We ran mBJ on ordered In0.75Al0.25N (#6) and found that its electron band mass is 0.17 m_0.
We ran PBE on Ca2AsF (P-3m1) (remark: doubtful: the gap is so narrow that the bands may be inverted) and found that its electron band mass is 0.12 m_0.
When ordered K0.5Na0.5I (#166) is calculated with PBE, the electron band mass is 0.30 m_0.
As measured, SiO2 (amorphous) has an electron mass of 0.5 m_e (film, tunnelling effective mass, thermally grown thin oxide, Fowler-Nordheim tunnelling). We ran PBE on SiO2 (#180) ([1-100] axis strained uniaxially by +1%) and found that its electron band mass is 0.52 m_0.
We ran r2SCAN on Sr3V2O8 (R-3m) and found that its electron band mass is 2.19 m_0.
We ran rSCAN on YIn2N3 (#164) and found that its electron band mass is 0.15 m_0.
When bulk Janus 3R-MoSSe (+2% (0001) biaxial strain, out-of-plane dimension fixed) is calculated with GFN1-xTB (tight binding) (remark: doubtful: it relaxed to a cell whose proportions differ from the given one's by over 8%), the electron band mass is 0.85 m_0.
When Pb2BiTaO6 (#225) is calculated with PW91, the electron band mass is 0.33 m_0.